formula & theory & remark & result \\
\hline
amorphous MgSrO2 on 4H-SiC & r2SCAN with hybrid band edges & a learned potential made the glass; this method failed a lab check: barrier for electrons & conduction band offset (barrier for electrons) -0.439 eV \\
TaNi3 on GaN(0001) & r2SCAN with HSE06 band edges & this method failed its lab check & electron barrier height 0.77 eV; hole barrier height 2.38 eV \\
Co2FeAl(110) [Fm-3m]/TiNiSn(110) [F-43m] interface & r2SCAN+rVV10 with HSE06 band edges & this method failed a lab check: a barrier's change between two metals on one substrate & electron barrier height 0.17 eV; hole barrier height 0.42 eV \\
Ni(111) on BaWO4(001) (scheelite structure) & r2SCAN+rVV10 with HSE06 band edges & - & electron barrier height 2.25 eV \\